{"compound": "(001)-oriented polar orthorhombic ZrO2 (space group Pca2_1) between short-circuited titanium-terminated TiN(111) electrodes", "system": "8 cation planes thick, rock-salt TiN strained to fit the film, abrupt single-domain model, polarization counted from cubic fluorite, with 1/2 O removed for each outermost cation at its top interface", "method": "r2SCAN+rVV10", "remark": "not checked against measurements", "[E(P↑) − E(P↓)]/A [J m-2]": -0.01, "V_top for equally stable P↑ and P↓ states (first order) [V]": 0.01}